tetragonal ordered In<sub>0.5</sub>Ga<sub>0.5</sub>Bi in I-42d, tetragonal; GAM; formation enthalpy 0.03 eV/atom
tetragonal CdSiN<sub>2</sub> in I-42d, tetragonal, at 15 GPa; HSE06+BSE; index of refraction at 589 nm (excitons included) 2.345
tetragonal Be<sub>2</sub>AuGaSe<sub>4</sub> in I-42m, tetragonal; DFT (r2SCAN) (remark: without LO-TO splitting); highest optical phonon frequency at Γ 479 1/cm
tetragonal SrHgF<sub>4</sub> in P4/mmm, tetragonal, SL with (m, n) = (1, 1); hybrid DFT (HSE06); calculated energy gap 4.24 eV
Li2TlPO4 in I-42m; GAM; lowest optical-branch frequency at the BZ center (negative for an imaginary mode) 58.35 1/cm; mean high-frequency relative permittivity 3.406; directionally averaged long-wavelength refractive index 1.845; signed birefringence (n<sub>ε</sub> − n<sub>ω</sub>) -0.021
NaSr2LiCl6 in R3; DFT-PBEsol; electron band mass 0.41 mₑ
rhombohedral CoNiGeSi<sub>3</sub> in R3m, rhombohedral, +1.6% strain along [0001], no Poisson relaxation; hybrid DFT (HSE06); DOS within ~0.2 eV of E<sub>F</sub> 0.162 states/eV per atom; ΔE vs. the undeformed cell 2.576 meV/atom; uniaxial normal stress (compression negative) 4.043 GPa
alpha′-Ag<sub>3</sub>In; WC; formation enthalpy -0.04 eV/atom
hexagonal ordered Cd<sub>0.5</sub>Zn<sub>0.5</sub>S in P6<sub>3</sub>mc, hexagonal; DFT (r2SCAN); mean atomic volume 22.4 Å³/atom
Lu3O4Br in P4/mmm, on the lattice of La3O4Br; DFT-PBEsol (remark: without LO-TO splitting); highest optical phonon frequency at Γ 489 1/cm
smithsonite (ZnCO<sub>3</sub>) in R-3c, rhombohedral; DFT-PBEsol; G<sub>H</sub> 55.32 GPa; VRH-averaged elastic modulus E 145.5 GPa; second-order elastic constant C<sub>11</sub> 258.1 GPa; second-order elastic constant C<sub>12</sub> 116.7 GPa; second-order elastic constant C<sub>13</sub> 82.02 GPa
cubic Ti<sub>3</sub>Te in Pm-3m, cubic; PBEsol+DMFT; largest long-lived d-shell local moment in the paramagnetic state 0.313 μB; largest instantaneous d-shell moment m<sub>inst</sub> 1.675 μB; quasiparticle mass renormalization 1.349
monoclinic CdHgZn<sub>4</sub>Se<sub>2</sub>Te<sub>4</sub> in C2, monoclinic; hybrid DFT (HSE06); maximum phonon frequency at Γ (simulation cell) 196.2 1/cm; mixing enthalpy with respect to Imm2 HgZn<sub>2</sub>SeTe<sub>2</sub> and Imm2 CdZn<sub>2</sub>SeTe<sub>2</sub> 0.045 meV/atom
Ti5Ru3 in P4/mmm; DFT-PBEsol; second-order elastic constant C<sub>33</sub> 311.9 GPa; second-order elastic constant C<sub>44</sub> 88.05 GPa; ν<sub>H</sub> 0.283; polycrystalline longitudinal sound velocity 6.453 km/s; aggregate shear-wave velocity V<sub>S</sub> 3.547 km/s; Debye temperature from elastic wave velocities 481.7 K
orthorhombic CaPd<sub>2</sub>AsP<sub>3</sub> in Imm2, orthorhombic; PBEsol+DMFT; largest long-lived d-shell local moment in the paramagnetic state 0.000 μB; largest instantaneous d-shell moment m<sub>inst</sub> 0.709 μB; quasiparticle mass renormalization 1.015
gray antimony (Sb), biaxial ε<sub>∥</sub> = -1%, (11-20) plane; DFT (r2SCAN) (remark: doubtful: the k-mesh, or the interpolation on it, may be too coarse); DOS within ~0.2 eV of E<sub>F</sub> 0.054 states/eV per atom
Zr2S in P63/mmc, -1.5% uniaxial strain along [0001]; HSEsol; mean atomic volume 19.6 Å³/atom
ZnMgPtSb in F-43m; N12 (remark: without LO-TO splitting); highest optical phonon frequency at Γ 222 1/cm
cubic CaTiF<sub>6</sub> in Fm-3m, cubic, +2% strain applied along the [110] axis; DFT (r2SCAN); calculated energy gap 5.37 eV
rhombohedral NaMgZnBO<sub>3</sub>Br<sub>2</sub> in R3, rhombohedral; mBEEF; hole eff. mass (directional harmonic avg.) 2.859 mₑ
tetragonal ordered AlP<sub>0.4</sub>As<sub>0.6</sub> in I-4m2, tetragonal, at 1.5 GPa; r²SCAN+D4 (remark: without LO-TO splitting); highest optical phonon frequency at Γ 463 1/cm
rhombohedral Au<sub>3</sub>Ag<sub>2</sub>Sn in R32, rhombohedral; DFT-PBEsol; bulk modulus B<sub>0</sub> 132 GPa
CaAuP in P63/mmc; DFT-PBEsol; G<sub>H</sub> 38.22 GPa; VRH-averaged elastic modulus E 98.50 GPa; second-order elastic constant C<sub>11</sub> 172.9 GPa; second-order elastic constant C<sub>12</sub> 82.93 GPa; second-order elastic constant C<sub>13</sub> 40.81 GPa; second-order elastic constant C<sub>33</sub> 86.65 GPa
Y2AlN3 in P-3m1, on the lattice of Sc2AlN3; PET-MAD-S 1.6 (machine-learned potential); second-order elastic constant C<sub>44</sub> 244.4 GPa; ν<sub>H</sub> 0.274; polycrystalline longitudinal sound velocity 9.585 km/s; aggregate shear-wave velocity V<sub>S</sub> 5.346 km/s; Debye temperature from elastic wave velocities 815.5 K